First-principles data

According to DFT (r2SCAN), La8Co (Fm-3m) has a cell volume per atom of 36 Å^3/atom.

According to r2SCAN+rVV10, Fm-3m RbCl(100) on P42/mnm ZnSb2O6(100) has a work of interfacial separation of 0.456 J/m2, a minimum interfacial distance of 2.61 angstrom and a potential step due to the interface dipole of -2.73 eV.

At the r2SCAN+rVV10 with HSE06 band edges level, InOBr on SiH (remark: this method failed a lab check: barrier for holes) shows a band offset VBM(SiH) − VBM(InOBr) of 2.41 eV.

According to r2SCAN+rVV10, P4/mmm TiAl(101) on Fm-3m CaSe(100), fit 2 has a minimum interfacial distance of 2.70 angstrom and a potential step due to the interface dipole of 1.59 eV.

At the r2SCAN+rVV10 level, C2/m Gd3BiO3(100) on Pm-3m KMgF3(100) shows a work of interfacial separation of 0.777 J/m2, a minimum interfacial distance of 1.96 angstrom and a potential step due to the interface dipole of 1.11 eV.

At the DFT (r2SCAN) level, amorphous Ba0.8Zr0.2O1.2 on GaN (remark: a learned potential made the glass) shows an insulator density of 5.00 g/cm3 and an ε_inf (insulator) of 3.48.

At the r2SCAN+rVV10 with HSE06 band edges level, SnS monolayer contacted by Sn(100) (remark: this method failed a lab check: a barrier's change between two contacts, against spectra) shows an n-type barrier height of 0.862 eV and a p-type barrier height of 1.28 eV.

At the r2SCAN+rVV10 level, F-43m CdTe(110) on R-3m AgScO2(01-12), fit 2 shows a work of interfacial separation of 0.635 J/m2, a minimum interfacial distance of 2.36 angstrom and a potential step due to the interface dipole of 0.728 eV.